Simulation summary

one-shot HSE06 on r2SCAN+rVV10 orbitals and geometries run on a free-standing (111) film of 6 cation layers cut from polar orthorhombic (Pca21) HfO2, polar axis c, 1×2 cell, with 2 × (OH⁻ added on the positive face and H⁺ added on the negative face), doped with 2 Y for Hf and 1 O vacancy per 90 Å² cell, dopants in the outermost cation layer at the polarization's positive face (remark: not checked against measurements) finished: doping reaction energy (reactant: bixbyite Y₂O₃, by-product: monoclinic HfO₂) = -1.180 eV per Y
RPBE//rev-vdW-DF2 run on formation of Al(CH₃CH(CH₂)CH₃)3* and Cl* from Al(CH₃CH(CH₂)CH₃)3Cl* on the NiAl(100) slab terminated by Al atoms (remark: this method puts whole depositions too far uphill) finished: Δ_rE for separately adsorbed species = -0.08 eV
PBEsol run on Mn substituting for Si at the (131) twin boundary in C54 TiSi2, one solute atom per 0.73 nm², with a the shortest axis and c the longest (remark: not checked against measurements) finished: solute-induced change in the work of separation per solute atom in the Rice-Wang model, lowest-energy site on either fracture surface (negative = embrittling) = -0.01 eV
LAK on r2SCAN geometries run on non-crystalline Ga-Zn oxide of metal composition Ga:Zn = 1:2, O atom (bonded to 1 Ga and 3 Zn; 3.97 Å from the defect) at an O vacancy (charge 0; the missing O was bonded to 1 Ga and 3 Zn; nearest metals Zn at 1.4 Å, Ga at 1.7 Å, Zn at 1.9 Å, Zn at 2.4 Å and Zn at 3.4 Å) (remark: such values missed their lab check; a learned potential made the glass) finished: ¹⁷O quadrupolar coupling constant C_Q = 2.61 MHz